First-principles data

HSE06 predicts that Mg2CdZnO4 [P4mm] has a calculated smallest direct gap of 3.775 eV. PBE predicts that the titanium molybdenum vanadium silicide Ti2MoVSi4 [Pmm2] (+3% biaxial strain in the (010) plane) has a density of states N(E) averaged over approximately E_F ± 0.2 eV of 0.721 states/eV per atom, an E_strain of 15.26 meV per atom and a direction-averaged in-plane stress σ_ip (positive for tension) of 4.824 GPa.